First-principles data

[HSE06] SrBaTe2O8 in P-3m1, trigonal (remark: doubtful): directional harmonic mean hole mass ⟨1/mh*⟩⁻¹ = 4.137 m₀
[r2SCAN+rVV10] C18H4I4N4S4 in P-1, at 2 GPa: directional harmonic mean hole mass ⟨1/mh*⟩⁻¹ = 2.008 m₀
[r²SCAN] Cd3BeMg2Te6 in P3m1, trigonal: directional harmonic mean hole mass ⟨1/mh*⟩⁻¹ = 0.346 m₀
[r2SCAN+D4+SOC] LiSb3O4Br2 in Amm2, orthorhombic, -1% biaxial strain in the (100) plane: directional harmonic mean hole mass ⟨1/mh*⟩⁻¹ = 0.778 m₀, strain energy Es = 1.569 meV atom⁻¹, mean in-plane stress σ∥ (positive = tensile) = -1.488 GPa
[SCAN] ScGeSbS4 in R3m: directional harmonic mean hole mass ⟨1/mh*⟩⁻¹ = 0.653 m₀
[r²SCAN] ZnHg2MgTe4 in Pmm2, orthorhombic: directional harmonic mean hole mass ⟨1/mh*⟩⁻¹ = 0.158 m₀
[rVV10] CH7P7O4 in Pc, +2% biaxial strain in the (100) plane, other dimensions held (remark: doubtful): directional harmonic mean hole mass ⟨1/mh*⟩⁻¹ = 1.133 m₀
[PBEsol] In2Ga3P4As in Cm, at 2 GPa: directional harmonic mean hole mass ⟨1/mh*⟩⁻¹ = 0.169 m₀
[mTASK] Mg6GeO8 in Fm-3m, cubic, +1.6% biaxial strain in the (001) plane, other dimensions held (remark: doubtful): directional harmonic mean hole mass ⟨1/mh*⟩⁻¹ = 1.456 m₀
[r²SCAN] Zn2HgPb2Te5 in R3m, rhombohedral: directional harmonic mean hole mass ⟨1/mh*⟩⁻¹ = 0.511 m₀
[r²SCAN] CH6BF4N3 in R3m, rhombohedral (remark: doubtful): directional harmonic mean hole mass ⟨1/mh*⟩⁻¹ = 4.011 m₀
[PBEsol] MgCd4S5 in I-4m2, tetragonal: directional harmonic mean hole mass ⟨1/mh*⟩⁻¹ = 0.380 m₀, modulus of rigidity (Hill average) = 17.55 GPa, Young's modulus E in the Hill approximation = 48.03 GPa, stiffness matrix element C11 = 90.98 GPa, stiffness matrix element C12 = 38.40 GPa